Calculated properties

With MACE-MPA-0 (machine-learned potential), we obtain for Na2TaNbO6 [P4/m] (remark: doubtful: the cell and its end members may not have kept one structure) an energy of mixing from NaNbO3 and NaTaO3 in the P4/mbm structure of -1.341 meV/atom.